Simulation summary

Crystal & Space group & experiment & Functional & Result \\
\hline
RhRu7 & Fm-3m & - & r2SCAN & ρ$_{calc}$ 12.35 g/cm³; mean distance to the closest neighbouring atom 2.680 Å; lattice parameter along the a axis 7.582 Å; avg. NN distance at the Rh site (12 neighbors) 2.680 Å \\
Fe3RhPt2 & P3m1 & - & r2SCAN & ρ$_{calc}$ 13.26 g/cm³; mean distance to the closest neighbouring atom 2.603 Å; lattice parameter along the a axis 2.696 Å; c lattice constant 13.15 Å; avg. NN distance at the Fe site (12 neighbors) 2.643 Å \\
orthorhombic KGaOS & Pmm2 & - & r2SCAN & ρ$_{calc}$ 3.182 g/cm³; mean distance to the closest neighbouring atom 2.179 Å; lattice parameter along the a axis 3.305 Å; b lattice parameter 3.749 Å; c lattice constant 6.606 Å; avg. NN distance at the S site (2 neighbors) 2.273 Å \\
monoclinic NbMoSe$_5$ & P2$_1$/m & - & rev-vdW-DF2 & ρ$_{calc}$ 6.411 g/cm³; mean distance to the closest neighbouring atom 2.528 Å; lattice parameter along the a axis 9.353 Å; b lattice parameter 3.440 Å; c lattice constant 10.27 Å; lattice angle β of the conventional cell 113.8 degrees \\
CI4 & Fdd2 & CI4 (cubic, P-43m): density 4.32 g/cm³ & r2SCAN+D3(BJ) & ρ$_{calc}$ 4.426 g/cm³; mean distance to the closest neighbouring atom 2.174 Å; lattice parameter along the a axis 12.21 Å; b lattice parameter 20.95 Å; c lattice constant 6.098 Å; average distance from the I site to its first coordination shell 2.175 Å \\
W2Pt5Ge3Si5 & R3m & - & PBEsol & ρ$_{calc}$ 12.31 g/cm³; mean distance to the closest neighbouring atom 2.530 Å; lattice parameter along the a axis 3.002 Å; c lattice constant 88.19 Å; average distance from the W site to its first coordination shell 2.673 Å \\
CoRu2PdGe4 & Pm & - & PBEsol & ρ$_{calc}$ 9.519 g/cm³; mean distance to the closest neighbouring atom 2.419 Å; lattice parameter along the a axis 5.733 Å; b lattice parameter 3.117 Å; c lattice constant 6.424 Å; lattice angle β of the conventional cell 90.30 degrees \\
Ta2Co2AlAs & Ama2 & - & HSE06 & ρ$_{calc}$ 10.70 g/cm³; mean distance to the closest neighbouring atom 2.431 Å; lattice parameter along the a axis 7.986 Å; b lattice parameter 7.987 Å; c lattice constant 11.32 Å \\